Calculated properties

Formula, Space group, Method, Remark, Electron effective mass [m0]
GaSeI, P2₁/m, rVV10, -, 0.37
dicalcium silicate (Ca₂SiO₄), P2₁/m, PBEsol, -, 0.45
Sr₂Ca₂P₂S, I4/mmm, LDA (VWN), doubtful, 0.14
Mg₂Cd₃S₄Te, R3m, r²SCAN, -, 0.20
HfTi₃Rh₄As₄, P4̄3m, r²SCAN, -, 0.63
RbAg₂Cl₃, Immm, LDA, -, 0.32
ScInN₂, R3̄m, r²SCAN, -, 0.73
V₄IBr₇, P3m1, r²SCAN+D3(BJ), not the ground state, 1.22
CdHfN₂, P3m1, SCAN+rVV10, -, 0.23
Al₄PAs₂Sb, P4̄m2, r²SCAN, -, 0.31
YAgSe₂, P3m1, r²SCAN, -, 0.86
Cd₅MgS₄TeSe, Pm, r²SCAN+D3(BJ)-ATM, -, 0.15